First-principles data

Ti₂CuAl in Pmmm, pressurized to 12 GPa / PBEsol / volume: 13.6 Å³ per atom
ordered Sr₀.₈Ca₀.₂Te in R3̄m / r2SCAN / volume: 36.7 Å³ per atom
CuHg2InSe4 in Cm / r2SCAN / volume: 27.0 Å³ per atom
quaternary Heusler CrFeCoGe in F4̄3m, biaxial ε_∥ = +1.6%, (001) plane / PBEsol / volume: 11.3 Å³ per atom